First-principles data

compound; system; functional; remark; length of the shortest tantalum–nitrogen bond [Å]; max. Ta-N bond distance [Å]; d(Ta–I_ads) [Å]
uncovered, distorted (100) face of TaN in its cubic phase; "surface Ta atom (bonded to 5 N, and to I of the adsorbate; 0.6 Å below the adsorbate-free surface's top heavy atom; one of 2 alike) beside intact adsorbed SiH2I2, at a coverage of 0.65/nm²"; r²SCAN+rVV10; "the thin slab distorts; the surface is metastable, as it has a lower form; at best metastable, as a reacted form is lower"; 2.23; 2.30; 2.94